{"compound": "bilayer of H-MoSeTe (Se-Mo-Te from the bottom) on H-MoSeTe (Te-Mo-Se from the bottom) sliding from AbA BcB to AbA CaC stacking", "system": "stacking listed bottom to top, anions in uppercase", "method": "HSE06-D3(BJ) on r2SCAN+rVV10 geometries", "remark": "not checked against measurements", "change in the electrostatic potential step (top vacuum minus bottom vacuum) [mV]": 131.1, "switchable 2D sheet polarization (half the size of the change in dipole per area normal to the plane) [pC/m]": 0.581}